[r2SCAN] Pd3Zn5 (Cmmm): bulk modulus = 141 GPa
[r2SCAN] Lu4Ir7Ge6 (Im-3m): bulk modulus = 183 GPa
[r2SCAN] SrIr2P2 (C2/c): bulk modulus = 146 GPa
[r2SCAN] LaY4Sc (C2/m): bulk modulus = 36 GPa
[r2SCAN] SrY2PdO6 (P21/c): bulk modulus = 117 GPa
[r²SCAN+rVV10] Bi3InSe6 (P21/m): bulk modulus = 30 GPa
[r2SCAN] Nd3MnGaS7 (P63): bulk modulus = 61 GPa
[r2SCAN] AgCrGeS3 (Cmcm): bulk modulus = 57 GPa
[r2SCAN] rhombohedral CsPbF3: bulk modulus = 33 GPa
[r2SCAN] La3ScIn4 (P4/mmm): bulk modulus = 55 GPa
[r2SCAN] Ag5AsS5 (C2/m): bulk modulus = 58 GPa
[r²SCAN+rVV10] C3H10Cl2N2O4 (P-1): bulk modulus = 17 GPa
[r2SCAN] Hf3Ni8Ga (R3m): bulk modulus = 191 GPa
[r²SCAN+rVV10] K2PdP2S6 (Pnma): bulk modulus = 17 GPa
[r2SCAN] Sr2Pt3AuGa4 (P-4m2): bulk modulus = 100 GPa
[r2SCAN] MoNi (P21/m): bulk modulus = 258 GPa